DFT results

* clean Cu(111) surface, tricarbonyl(trimethylenemethane)ruthenium adsorbed on a full inhibitor layer of HCOOH (bound by HCOOH → CHO2* + ½ H2; 6.7 per nm²), less one molecule per cell,, A = 1.48 nm² per cell: transition-state theory on optB88-vdW//r2SCAN+rVV10 (remark: not checked against measurements; with estimated vibrations) Arrhenius activation energy for molecular desorption (250 °C) 0.77 eV, log10 k$_{des}$ (k$_{des}$ in s⁻¹) for desorption of the intact molecule at 150 °C 8.3, log10 k$_{des}$ (k$_{des}$ in s⁻¹) for desorption of the intact molecule at 250 °C 10.1, log10 k$_{des}$ (k$_{des}$ in s⁻¹) for desorption of the intact molecule at 350 °C 11.3
* clean W(110) surface, MoCl5 adsorbed on a full inhibitor layer of butanethiol (bound by BuSH → C4H9S* + ½ H2; 6.1 per nm²), less one molecule per cell,, A = 1.48 nm² per cell: transition-state theory on r2SCAN+rVV10 (remark: not checked against measurements; it binds more strongly between the inhibitors; the adsorbed precursor is ionized, so this holds only at about one per cell; the reference layer relaxed to a lower form; with estimated vibrations) Arrhenius activation energy for molecular desorption (400 °C) 2.05 eV, log10(A$_{des}$ / s⁻¹) for molecular desorption at 400 °C 16.8, log10 k$_{des}$ (k$_{des}$ in s⁻¹) for desorption of the intact molecule at 250 °C -2.9, log10 k$_{des}$ (k$_{des}$ in s⁻¹) for desorption of the intact molecule at 400 °C 1.5, log10 k$_{des}$ (k$_{des}$ in s⁻¹) for desorption of the intact molecule at 550 °C 4.3
* amorphous HfO$_2$ with 6.7×10¹⁴ OH/cm², ZrCl4 adsorbed on a full inhibitor layer of (dimethylamino)trimethylsilane (bound by SiMe3(NMe2) + H* → SiC3H9* + C2H7N; 2.5 per nm²), less one molecule per cell,, A = 1.19 nm² per cell: transition-state theory on optB88-vdW//r2SCAN+rVV10 (remark: not checked against measurements; one patch of a glass that a learned potential made; with estimated vibrations) Arrhenius activation energy for molecular desorption (250 °C) 2.10 eV, log10 k$_{des}$ (k$_{des}$ in s⁻¹) for desorption of the intact molecule at 150 °C -5.9, log10 k$_{des}$ (k$_{des}$ in s⁻¹) for desorption of the intact molecule at 250 °C -1.1, log10 k$_{des}$ (k$_{des}$ in s⁻¹) for desorption of the intact molecule at 350 °C 2.1
* TiN(111), with a full layer of NH in the places of the next N, MoF6 adsorbed, 0.93 nm² cell: transition-state theory on optB88-vdW//r2SCAN+rVV10 (remark: not checked against measurements; crowded by its periodic images; the adsorbed molecule is an ion) Arrhenius activation energy for molecular desorption (250 °C) 1.74 eV, log10 k$_{des}$ (k$_{des}$ in s⁻¹) for desorption of the intact molecule at 150 °C -5.7, log10 k$_{des}$ (k$_{des}$ in s⁻¹) for desorption of the intact molecule at 250 °C -1.7, log10 k$_{des}$ (k$_{des}$ in s⁻¹) for desorption of the intact molecule at 350 °C 1.0, log10 k$_{des}$ (k$_{des}$ in s⁻¹) for desorption of the intact molecule at 450 °C 2.9
* methylated amorphous SiO$_2$ with 2.8 Si-CH$_3$/nm² and 1.4 OH/nm² (model of SiOCH), (1,3-cyclohexadiene)(methylcyclopentadienyl)iridium adsorbed on a full inhibitor layer of (dimethylamino)trimethylsilane (bound by SiMe3(NMe2) + H* → SiC3H9* + C2H7N; 0.7 per nm²), A = 1.45 nm² per cell: transition-state theory on ωB97M-V//r2SCAN+rVV10 (remark: not checked against measurements; one patch of a glass that a learned potential made; the slab may have a lower form; with estimated vibrations) Arrhenius activation energy for molecular desorption (250 °C) 0.64 eV, log10 k$_{des}$ (k$_{des}$ in s⁻¹) for desorption of the intact molecule at 150 °C 10.6, log10 k$_{des}$ (k$_{des}$ in s⁻¹) for desorption of the intact molecule at 250 °C 12.1, log10 k$_{des}$ (k$_{des}$ in s⁻¹) for desorption of the intact molecule at 350 °C 13.0
* bare Ru(0001), HfCl4 adsorbed on a full inhibitor layer of (dimethylamino)dimethyl(3,3,3-trifluoropropyl)silane (bound by SiMe2(C2H4CF3)(NMe2) → SiC7H15NF3* + ½ H2; 1.9 per nm²), less one molecule per cell,, 1.57 nm² cell: transition-state theory on rev-vdW-DF2//r2SCAN+rVV10 (remark: not checked against measurements; with estimated vibrations) Arrhenius activation energy for molecular desorption (250 °C) 2.62 eV, log10 k$_{des}$ (k$_{des}$ in s⁻¹) for desorption of the intact molecule at 150 °C -13.6, log10 k$_{des}$ (k$_{des}$ in s⁻¹) for desorption of the intact molecule at 250 °C -7.6, log10 k$_{des}$ (k$_{des}$ in s⁻¹) for desorption of the intact molecule at 350 °C -3.6